Calculated properties

Crystal & Space group & System & Method & Remark & Result \\
\hline
ScOF & Fddd & Mg substituting for Sc, 1 in 8 & vdW-DF-C09 & doubtful: it includes the strain energy of another functional's geometry & ΔE_sub 5.1 eV \\
NbMoSn2S8 & Pmm2 & neutral Nb-on-Sn antisite (site 2 of 2), 24-atom cell & DFT (LDA) & - & density of electronic states g(E) within roughly 0.4 eV on either side of the Fermi level 0.514 states/eV per atom \\